First-principles data

Q: What does DFT-r2SCAN give for Y4Zr3O12 (space group P-1, triclinic) (T = 300 K)?
A: The κ_lat (a axis) is 6.4 W/(m K), the LTC along the b-axis is 7.2 W/(m K) and the κL,c is 5.4 W/(m K).

Q: What does HSE06 with spin–orbit coupling give for holes in PbBPO5 (space group P3121)?
A: The S at carrier concentration 1e+18 cm⁻³ and T = 300 K is 725 μV/K, the S at carrier concentration 1e+19 cm⁻³ and T = 300 K is 526 μV/K, the S at carrier concentration 1e+20 cm⁻³ and T = 300 K is 328 μV/K and the S at carrier concentration 1e+21 cm⁻³ and T = 300 K is 134 μV/K.